A-lanthana, O_i-Hf_La pair, charge +2, spin 1/2, about C1 symmetry, nucleus: La with 7 O at 2.35 to 2.75 Å, 2.75 Å from the atom with the most spin by DD-PBE0 on HSE06 geometries (remark: the isotropic part lacks core polarization) -> A_iso(¹³⁹La) -23.8 MHz, ¹³⁹La dipolar hyperfine term A_dip (A∥ = A_iso + 2A_dip) -1.43 MHz